According to GGA-PBE, Sc2In3GaN6 (P4mm) (uniaxial [001] strain of +2.4%) has an energy relative to the unstrained cell of 3.516 meV/atom and a uniaxial stress, positive in tension of 3.687 GPa.
According to GFN1-xTB (tight binding), InGa4AlN6 (Cm) has a lowest optical phonon at the zone centre (negative if imaginary) of 70.42 cm⁻¹.
According to GGA-PBE, Mn2Pt2GaBi (R3m) (spin-polarized, FM) has a lattice constant a of 4.311 Å, a lattice constant c of 22.24 Å, a density of 10.84 g/cm³ and a mean distance to the nearest neighbour of 2.597 Å.
According to SevenNet-l3i5 (machine-learned potential), Co2GeSi (Pmn2_1) has a volume of 12.5 Å³ per atom.
According to WC, Nb2VN3 (Immm) has a net magnetic moment of 0.15 μB per atom.
At the DFT-LDA level, GeSb2Se2Te2 (R3m) shows a formation energy of -0.17 eV per atom.
At the GGA-PBE level, an ultrathin sheet of TaWO4 shows a mean distance to the nearest neighbour of 2.052 Å, a height between the outermost atoms of 2.398 Å, a lattice constant a of 2.906 Å, a lattice constant b of 5.050 Å and a mean distance from the O site to its 3 nearest neighbours of 2.064 Å.
According to PW91, TiSSe (P3m1) has a density of states within about 0.2 eV of the Fermi level of 0.248 states/eV per atom and a mean Fermi velocity of 3.641 10⁵ m/s.
At the GGA-PBEsol level, SrCa (P4/mmm) shows a density of states within about 0.2 eV of the Fermi level of 1.232 states/eV per atom and a mean Fermi velocity of 2.773 10⁵ m/s.
According to GGA-PBEsol, Ag5CuSn2 (Pmm2) (uniaxial [100] strain of -1.5%) has a volume of 17.4 Å³ per atom.
According to PET-MAD-S 1.6 (machine-learned potential), Ti2TaNbRu4 (P4/mmm) has a volume of 15.3 Å³ per atom.
At the TPSS level, Ba2TiRuO6 (P4/mmm) (-1.5% biaxial strain in the (001) plane) (remark: doubtful) shows a largest spin moment on one atom of 0.701 μB.
According to GGA-PBEsol, Mg2ZnO3 (C2/m) has a volume of 9.5 Å³ per atom.
According to GGA-PBE, YLuO3 (P3m1) (+3% biaxial strain in the (0001) plane) has a strain normal to the (0001) plane of -3.254 %.
Measurements on RbCl (rocksalt, Fm-3m) find a band gap of 8.2 eV (80 K, direct, Γ15(3/2)-Γ1 interband threshold, optical absorption). According to GW (G₀W₀@LDA), rubidium chloride (RbCl) (Pm-3m) has a theoretical smallest direct gap of 7.835 eV.
According to GGA-PBEsol, anatase (titanium(IV) oxide) (uniaxial [001] strain of -1.2%) has an energy relative to the unstrained cell of 0.580 meV/atom and a uniaxial stress, positive in tension of -1.294 GPa.
At the GGA-PBE level, RhCo3Al10 (P6_3/mmc) shows a volume of 14.3 Å³ per atom.
According to GGA-PBE, VCrN2 (P6_3/mmc) (remark: doubtful) has a density of states within about 0.2 eV of the Fermi level of 0.431 states/eV per atom.
According to GGA-PBE, IrRu2NiGe2 (P-4m2) has a density of states within about 0.2 eV of the Fermi level of 1.271 states/eV per atom.
At the GGA-PBE level, Ti7Nb (Im-3m) shows a density of 5.154 g/cm³, a mean distance to the nearest neighbour of 2.819 Å, a lattice constant a of 6.509 Å and a mean distance from the Ti site to its 8 nearest neighbours of 2.819 Å.
At the r²SCAN level, MnReO5 (Pnma) shows a largest spin moment on one atom of 3.680 μB.
At the GGA-PBEsol level, CrFeNi2 (P4mm) shows a net magnetic moment of 0.62 μB per atom.
According to PET-OMAD-S (machine-learned potential), MgW2 (Fd-3m) has a formation energy of 0.50 eV per atom.
According to PBE+U, V2SbO5 (I4_1/amd) has a volume of 14.3 Å³ per atom.